Calculated properties

## Cl-transfer step from adsorbed BCl3 to the Ni(111) surface, BCl3* → BCl2* + Cl*
rev-vdW-DF2 results
remark: this method missed its lab check
Ea from the adsorbed reactant: 0.07 eV
ETS relative to the gas-phase reactant: -1.08 eV

## reaction Mo((CH3)3CN)(N(CH3)2)2* → Mo((CH3)3CN)(N(CH3)2)* + N(CH3)2* on Mo(321)
rev-vdW-DF2 results
remark: this method missed its lab check
Ea from the adsorbed reactant: 0.27 eV

## the reaction CH2CCHCCH2* → CH2CCHCCH* + H* on Si-terminated PtSi(011) (axes b < a < c)
r2SCAN+rVV10//rev-vdW-DF2 results
remark: the same calculation in rev-vdW-DF2 missed its lab check
Ea from the adsorbed reactant: 1.24 eV

## the reaction RuO(PhEt)* → RuO* + PhEt* on Ru(10-11), PhEt: ethylbenzene
RPBE//rev-vdW-DF2 results
Ea from the adsorbed reactant: 0.10 eV

## the reaction CNH* → NH* + C* on Co/Si-terminated CoSi(100)
optB88-vdW//rev-vdW-DF2 results
remark: the same calculation in rev-vdW-DF2 missed its lab check
Ea from the adsorbed reactant: 1.96 eV

## H-transfer step from adsorbed CHCHCCCH2CHC to the Ir(111) surface, CHCHCCCH2CHC* → CCHCH2CCCHC* + H*
RPBE//rev-vdW-DF2 results
Ea from the adsorbed reactant: 0.89 eV

## splitting of chemisorbed CH2C(CH2)NH2 into adsorbed CH2C(CH2)NH and a hydrogen adatom on Si-terminated CoSi2(111)
RPBE//rev-vdW-DF2 results
Ea from the adsorbed reactant: 0.99 eV

## *BH2N(C(CH3)(NCH(CH3)2))(CH(CH3)2) → *BHN(C(CH3)(NCH(CH3)2))(CH(CH3)2) + *H step on copper (111)
RPBE//rev-vdW-DF2 results
remark: the reactant is unbound in this method, so this means little
Ea from the adsorbed reactant: 0.54 eV